{"formula": "two-atom system of uncharged Rh and Ta in free space", "case": "most stable electronic state found, E = 0 for the dissociated atoms", "xc": "scalar-relativistic r²SCAN", "remark": "not checked against measurements", "interaction energy (0.8 Å apart) [eV]": 633.9, "interaction energy (0.9 Å apart) [eV]": 370.3, "interaction energy (1 Å apart) [eV]": 219.0}